{"formula": "gas-phase dissociative electron attachment e⁻ + EtCOMe → CH3CH2CO + CH3⁻", "case": "parent molecule: 2-butanone", "xc": "ωB97M-V//ωB97X-D3(BJ)", "remark": "not checked against measurements", "thermochemical threshold at 0 K [eV]": 3.54}
{"formula": "appearance of Cl⁺ from gaseous ICl3 under electron impact (co-products: ICl2 + 2 e⁻)", "xc": "PBE0-D3(BJ)//ωB97X-D3(BJ)", "remark": "not checked against measurements", "thermochemical threshold at 0 K [eV]": 14.58}
{"formula": "gas-phase ion-pair formation e⁻ + BCl2(OPh) → BCl2⁺ + OPh⁻ + e⁻", "xc": "ωB97M-V//ωB97X-D3(BJ)", "remark": "not checked against measurements", "thermochemical threshold at 0 K [eV]": 10.01}
{"formula": "gas-phase dissociative ionization e⁻ + AsH2(tBu) → AsH2 + tBu⁺ + 2 e⁻", "xc": "B2GP-PLYP-D3(BJ)//ωB97X-D3(BJ)", "remark": "not checked against measurements", "thermochemical threshold at 0 K [eV]": 9.09}
{"formula": "gas-phase dissociative ionization e⁻ + SiH(NsBu2) → Si(NsBu2)⁺ + H + 2 e⁻", "xc": "ωB97M-V//ωB97X-D3(BJ)", "remark": "not checked against measurements", "thermochemical threshold at 0 K [eV]": 8.88}
{"formula": "gas-phase dissociative electron attachment e⁻ + VO(OiPr) → VO⁻ + OiPr", "xc": "B2GP-PLYP-D3(BJ)//ωB97X-D3(BJ)", "remark": "not checked against measurements; spin-contaminated", "thermochemical threshold at 0 K [eV]": 3.12}
{"formula": "the gas-phase dissociative ionization e⁻ + InH3(OMe2) → InH3⁺ (as loosely held pieces) + Me2O + 2 e⁻", "xc": "r²SCAN-D4//ωB97X-D3(BJ)", "remark": "not checked against measurements", "thermochemical threshold at 0 K [eV]": 10.09}
{"formula": "SO2⁻ + H dissociation channel of electron attachment to an isolated HSO2 molecule", "xc": "PBE0-D3(BJ)//ωB97X-D3(BJ)", "remark": "not checked against measurements", "thermochemical threshold at 0 K [eV]": -0.36}
{"formula": "gas-phase dissociative ionization e⁻ + i-Si4H10 → Si(SiH3)3⁺ + H + 2 e⁻", "xc": "B2GP-PLYP-D3(BJ)//ωB97X-D3(BJ)", "remark": "not checked against measurements", "thermochemical threshold at 0 K [eV]": 10.65}
{"formula": "gas-phase dissociative ionization e⁻ + BH2(NEtMe) → BH(NEtMe)⁺ + H + 2 e⁻", "xc": "PBE0-D3(BJ)//ωB97X-D3(BJ)", "remark": "not checked against measurements", "thermochemical threshold at 0 K [eV]": 10.64}
{"formula": "electron-impact dissociative attachment of MgH2 gas forming MgH and H⁻", "xc": "r²SCAN-D4//ωB97X-D3(BJ)", "remark": "not checked against measurements", "thermochemical threshold at 0 K [eV]": 2.16}
{"formula": "gas-phase dissociative attachment (e + GeH3(CF3) → CF3⁻ + GeH3)", "xc": "B2GP-PLYP-D3(BJ)//ωB97X-D3(BJ)", "remark": "not checked against measurements", "thermochemical threshold at 0 K [eV]": 1.58}
{"formula": "gas-phase dissociative electron attachment e⁻ + SiMe2F2 → SiMeF2⁻ + CH3", "xc": "PBE0-D3(BJ)//ωB97X-D3(BJ)", "remark": "not checked against measurements", "thermochemical threshold at 0 K [eV]": 2.56}
{"formula": "gas-phase ion-pair formation e⁻ + SiHMe2 → SiHMe⁺ + CH3⁻ + e⁻", "xc": "PBE0-D3(BJ)//ωB97X-D3(BJ)", "remark": "not checked against measurements", "thermochemical threshold at 0 K [eV]": 11.12}
{"formula": "the gas-phase dissociative electron attachment e⁻ + InMe(nBu) → In(nBu)⁻ + CH3", "xc": "PBE0-D3(BJ)//ωB97X-D3(BJ)", "remark": "not checked against measurements", "thermochemical threshold at 0 K [eV]": 0.87}
{"formula": "appearance of O⁺ from gaseous WOCl4 under electron impact (co-products: WCl4 + 2 e⁻)", "xc": "PBE0-D3(BJ)//ωB97X-D3(BJ)", "remark": "not checked against measurements", "thermochemical threshold at 0 K [eV]": 19.76}
{"formula": "gas-phase dissociative electron attachment e⁻ + Sn(iPr)(NMe2) → Sn(iPr) + NMe2⁻", "xc": "r²SCAN-D4//ωB97X-D3(BJ)", "remark": "not checked against measurements", "thermochemical threshold at 0 K [eV]": 2.17}
{"formula": "gas-phase dissociative ionization e⁻ + SiH2(NMe2) → SiH2⁺ + NMe2 + 2 e⁻", "xc": "B2GP-PLYP-D3(BJ)//ωB97X-D3(BJ)", "remark": "not checked against measurements", "thermochemical threshold at 0 K [eV]": 11.96}
{"formula": "gas-phase dissociative ionization e⁻ + Co(CO)2(NO)(CNMe) → Co(CO)2(NO)⁺ + CNMe + 2 e⁻", "case": "CNMe: methyl isocyanide", "xc": "PBE0-D3(BJ)//ωB97X-D3(BJ)", "remark": "not checked against measurements", "thermochemical threshold at 0 K [eV]": 9.18}
{"formula": "gas-phase dissociative electron attachment e⁻ + AlCl3(NMe3) → AlCl2(NMe3) + Cl⁻", "xc": "r²SCAN-D4//ωB97X-D3(BJ)", "remark": "not checked against measurements", "thermochemical threshold at 0 K [eV]": 1.72}
{"formula": "electron-impact dissociative attachment of RuOBr4 gas forming RuOBr3 and Br⁻", "xc": "B2GP-PLYP-D3(BJ)//ωB97X-D3(BJ)", "remark": "not checked against measurements", "thermochemical threshold at 0 K [eV]": -1.68}
{"formula": "gas-phase dissociative ionization e⁻ + Si(OMe)2(OEt) → Si(OMe)(OEt) + OCH3⁺ (rearranged) + 2 e⁻", "xc": "PBE0-D3(BJ)//ωB97X-D3(BJ)", "remark": "not checked against measurements", "thermochemical threshold at 0 K [eV]": 10.14}
{"formula": "gas-phase dissociative electron attachment e⁻ + Ir(OMe) → Ir + OCH3⁻", "xc": "B2GP-PLYP-D3(BJ)//ωB97X-D3(BJ)", "remark": "not checked against measurements", "thermochemical threshold at 0 K [eV]": 1.36}
{"formula": "the gas-phase dissociative electron attachment e⁻ + MgF(NH2) → Mg(NH2)⁻ + F", "xc": "CCSD(T)//ωB97X-D3(BJ)", "remark": "not checked against measurements", "thermochemical threshold at 0 K [eV]": 5.06}
{"formula": "electron-induced dipolar dissociation of gaseous SiH(OH) into SiH⁺ and OH⁻", "xc": "r²SCAN-D4//ωB97X-D3(BJ)", "remark": "not checked against measurements", "thermochemical threshold at 0 K [eV]": 11.57}
{"formula": "gas-phase ion-pair formation e⁻ + Pd(hfac) → Pd⁺ + hfac⁻ + e⁻", "case": "hfac: hexafluoroacetylacetonato", "xc": "PBE0-D3(BJ)//ωB97X-D3(BJ)", "remark": "not checked against measurements", "thermochemical threshold at 0 K [eV]": 7.32}
{"formula": "dissociative electron attachment to gas-phase TiF yielding F⁻ and Ti", "xc": "PBE0-D3(BJ)//ωB97X-D3(BJ)", "remark": "not checked against measurements; a ground state's spin is unsure", "thermochemical threshold at 0 K [eV]": 2.83}
{"formula": "gas-phase dissociative electron attachment e⁻ + InMe(SiMe3) → In(SiMe3) + CH3⁻", "xc": "PBE0-D3(BJ)//ωB97X-D3(BJ)", "remark": "not checked against measurements", "thermochemical threshold at 0 K [eV]": 1.53}
{"formula": "gas-phase dissociative ionization e⁻ + AlMe2(AsH3) → AlMe2⁺ + AsH3 + 2 e⁻", "xc": "CCSD(T)//ωB97X-D3(BJ)", "remark": "not checked against measurements", "thermochemical threshold at 0 K [eV]": 6.45}
{"formula": "gas-phase electron-impact dissociative ionization e + SiCl2(C2H4) → SiCl2⁺ + C2H4 + 2e", "xc": "CCSD(T)//ωB97X-D3(BJ)", "remark": "not checked against measurements", "thermochemical threshold at 0 K [eV]": 10.55}
{"formula": "gas-phase dissociative electron attachment e⁻ + RuCp(SiH3)(CO)2 → Ru(SiH3)(CO)2⁻ + Cp", "xc": "PBE0-D3(BJ)//ωB97X-D3(BJ)", "remark": "not checked against measurements", "thermochemical threshold at 0 K [eV]": 2.52}
{"formula": "gas-phase dissociative electron attachment e⁻ + W(CO)5(CNMe) → W(CO)4(CNMe)⁻ + CO", "case": "CNMe: methyl isocyanide", "xc": "ωB97M-V//ωB97X-D3(BJ)", "remark": "not checked against measurements", "thermochemical threshold at 0 K [eV]": 0.29}